Calculated properties

Task: estimate the r2SCAN+rVV10 result for AlSbSe2S (Pnma).
Answer: net magnetic moment μ 0.00 μ_B/atom

Q: What does AFQMC on cohesion (with the RPA's size correction) give for CuAl2PN4 (I-42m)?
A: The cohesive energy from auxiliary-field quantum Monte Carlo is 5.22 eV atom⁻¹ and the proportion of the cohesion energy arising from correlation effects is 43 %.

Task: estimate the r2SCANh result for monoclinic ScOF (P21/c).
Answer: E_f -4.12 eV atom⁻¹

Q: What does r2SCAN give for TiRuBe₂ (Fm-3m)?
A: The volume is 11.3 Å3/atom.

Task: estimate the PBE result for EuRe₂B₆ (Immm).
Answer: volume 10.3 Å3/atom

Task: estimate the HSE06 result for SrTiN₂ (P4/nmm).
Answer: E_f -1.46 eV atom⁻¹

Q: What does r2SCAN+rVV10 give for Sc₃RhO₆ (R3)?
A: The net magnetic moment μ is 0.00 μ_B/atom.

Q: What does r2SCAN give for UFeSi₂ (Cmcm)?
A: The volume is 16.2 Å3/atom.